DFT results

We ran HSE on tetragonal Eu2Zn7Al in P-4m2 (+2% uniaxial strain along [110]) and found that its spin polarization P close to the Fermi level is -2.23 %, its maximum local spin moment is 6.998 μB and its uniaxial stress (tension positive) is 0.868 GPa. When monoclinic C25H23NSe in C2 is calculated with PBEsol+D3 (remark: doubtful: it includes the strain energy of another functional's geometry), the E_form is 0.0 eV atom⁻¹. When orthorhombic Y2Ir2Co in Immm (at 10 GPa) is calculated with GGA-PBEsol, the maximum first-shell Y–neighbour separation r_max is 3.450 Å and the volume change is -5.941 %. We ran GGA-PBEsol on trigonal CaBePH in P3m1 and found that its effective mass of electrons is 0.67 mₑ. We ran GGA-PBEsol on cubic Cs6TeSO8F2 in F-43m (+3% biaxial strain in the (111) plane, other dimensions held) and found that its mean in-plane stress σ∥ (positive = tensile) is 1.436 GPa. When Ca2RuCoSn4 in Amm2 (+1% biaxial strain in the (001) plane) is calculated with r²SCAN, the volume per atom is 22 Å^3/atom. When hexagonal LiBa2AgAs2 in P-6m2 is calculated with HSE, the theoretical direct gap Eg,dir is 1.264 eV. We ran GGA-PBEsol on tetragonal RuNi4Al5 in P4/mmm (+0.75% uniaxial strain along [001]) and found that its electronic DOS in a window of about ±0.2 eV centered on the Fermi energy is 0.439 states/eV per atom, its E_strain is 0.329 meV atom⁻¹ and its uniaxial stress (tension positive) is 1.130 GPa. We ran r²SCAN on monoclinic Ge5C7 in Cm (-2.4% biaxial strain in the (001) plane) and found that its electronic DOS in a window of about ±0.4 eV centered on the Fermi energy is 0.181 states/eV per atom and its mean in-plane stress σ∥ (positive = tensile) is -8.754 GPa. We ran HSE on Al2O in I41/amd (on the lattice of Sc2O) and found that its theoretical band gap is 0.0 eV. When hexagonal WMo2S6 in P-6m2 is calculated with r²SCAN, the theoretical band gap is 1.0 eV. We ran GGA-PBEsol on cubic MnIrCoSn in F-43m and found that its C12 is 184.9 GPa, its C44 is 107.3 GPa, its maximum local spin moment is 3.402 μB, its Poisson's ratio (Voigt–Reuss–Hill average) is 0.353, its vL (polycrystal) is 4.904 km s⁻¹ and its polycrystalline transverse sound velocity is 2.338 km s⁻¹. When SmScSi in I4/mmm (-2.4% biaxial strain in the (100) plane) is calculated with GGA-PBEsol, the electronic DOS in a window of about ±0.2 eV centered on the Fermi energy is 3.860 states/eV per atom, the spin polarization P close to the Fermi level is 90.08 %, the maximum local spin moment is 5.464 μB, the E_strain is 9.052 meV atom⁻¹ and the mean in-plane stress σ∥ (positive = tensile) is -2.868 GPa. We ran r²SCAN on rhombohedral In6AlP2Sb5 in R3m and found that its volume per atom is 32 Å^3/atom. When orthorhombic Ba2Co3P3 in Immm is calculated with MACE-MPA-0 (machine-learned potential), the min. optical phonon freq. at Γ (imag. as negative) is 25.43 1/cm. We ran PBEsol+D3(BJ) on orthorhombic ZnGeN2 in Pna2_1 and found that its hole conductivity effective mass (directional harmonic mean) is 0.512 mₑ.